According to PBEsol, the band of the O-H stretch of weakly hydrogen-bonded OH bonded to Si (one mode per cell) at the reacting site before the step Hf-O-H* + ZnEt2 → Hf-O-ZnEt* + C2H6 (earlier: HfCl4 binds at O-H and loses Cl as HCl, then H2O replaces the grafted group's Cl with OH, releasing HCl (three times)) on SiO2(101) (α-cristobalite, 4.9 single silanols/nm²) (lateral cell size 1.6 nm²) (remark: not checked against measurements) has an infrared intensity (per cell, field normal to the surface) of 2.3 km/mol.